- rearranged form of bare monoclinic HfO2(001), after replacing 11.4 O per nm² by S, surface unit cell of 1.05 nm²: r²SCAN+rVV10 (remark: a rebuilt layer, which a real surface needn't reach) mean Bader charge before modification of surface Hf bonded to 1 S of the added atoms 2.72 e, average Bader charge on surface Hf atoms with 1 added S, after surface modification 2.66 e, dbb(Hf–O), mean over intact back bonds, before modification, surface Hf bonded to 1 added S 2.163 angstrom, average length of the unbroken Hf–O back bonds after surface modification, for surface Hf atoms with 1 added S attached 2.142 angstrom
- reorganized amorphous InGaZnO4 surface with OH termination after HCl adsorption to a coverage of 6.9 nm⁻², surface unit cell of 1.16 nm²: r²SCAN+rVV10 (remark: a rebuilt layer, which a real surface needn't reach; one patch of a glass that a learned potential made) mean Bader charge of lifted surface O bonded to 1 H from the added atoms, before modification -1.24 e, mean Bader charge on the modified surface, lifted O bonded to 1 added H -1.22 e
- reorganized amorphous SiO2 surface with OH termination after HCl adsorption to a coverage of 5.5 nm⁻², surface unit cell of 1.45 nm²: r²SCAN+rVV10 (remark: a rebuilt layer, which a real surface needn't reach; one patch of a glass that a learned potential made) mean Bader charge before modification of surface Si bonded to 1 Cl of the added atoms 3.35 e, average Bader charge on surface Si atoms with 1 added Cl, after surface modification 3.29 e, dbb(Si–O), mean over intact back bonds, before modification, surface Si bonded to 1 added Cl 1.633 angstrom, average length of the unbroken Si–O back bonds after surface modification, for surface Si atoms with 1 added Cl attached 1.615 angstrom
- HCl/TiO2(110) (rutile, 0.9 molecules nm⁻² adsorbed on the clean surface), surface unit cell of 1.15 nm²: r²SCAN+rVV10 (remark: sensitive to the slab's thickness) mean Bader charge before modification of surface Ti bonded to 1 Cl of the added atoms 2.33 e, average Bader charge on surface Ti atoms with 1 added Cl, after surface modification 2.32 e, dbb(Ti–O), mean over intact back bonds, before modification, surface Ti bonded to 1 added Cl 1.911 angstrom, average length of the unbroken Ti–O back bonds after surface modification, for surface Ti atoms with 1 added Cl attached 1.995 angstrom
- GaN (10-10) surface, bare before adsorption, with 2.0 × 10¹⁴ F atoms/cm² adsorbed, surface unit cell of 0.99 nm²: r²SCAN+rVV10 mean Bader charge before modification of surface Ga bonded to 1 F of the added atoms 1.55 e, average Bader charge on surface Ga atoms with 1 added F, after surface modification 1.82 e, dbb(Ga–N), mean over intact back bonds, before modification, surface Ga bonded to 1 added F 1.867 angstrom, average length of the unbroken Ga–N back bonds after surface modification, for surface Ga atoms with 1 added F attached 1.934 angstrom
- AlN(10-10), with one F on each top Al and one H on each top N, after replacing 1.1 N per nm² by 3 F each, surface unit cell of 0.93 nm²: r²SCAN+rVV10 (remark: a rebuilt layer, which a real surface needn't reach) mean Bader charge of lifted surface Al bonded to 2 F from the added atoms, before modification 2.53 e, mean Bader charge on the modified surface, lifted Al bonded to 2 added F 2.62 e
- initially clean Al(110) after adsorption of 6.7 F atoms per nm², surface unit cell of 0.90 nm²: r²SCAN+rVV10 (remark: a rebuilt layer, which a real surface needn't reach) mean Bader charge of lifted surface Al bonded to 5 F from the added atoms, before modification -0.07 e, mean Bader charge on the modified surface, lifted Al bonded to 5 added F 2.63 e, Al–Al distance prior to modification, averaged over the intact back bonds of a lifted surface Al that ends up bound to 5 added F 2.821 angstrom, post-modification mean bond distance of intact back bonds to Al for lifted surface Al coordinated by 5 added F 3.205 angstrom
- HCl/Si(100) at a coverage of 0.8 HCl per nm², starting from the clean p(2×2) buckled-dimer surface, surface unit cell of 1.18 nm²: r²SCAN+rVV10 mean Bader charge before modification of surface Si bonded to 1 Cl of the added atoms -0.35 e, average Bader charge on surface Si atoms with 1 added Cl, after surface modification 0.63 e, ⟨d(Si–Si)⟩ of the intact back bonds before modification for surface Si bonded to 1 of the added Cl atoms 2.334 angstrom, mean interatomic distance along intact Si–Si back bonds in the modified surface, for surface Si binding 1 added Cl 2.376 angstrom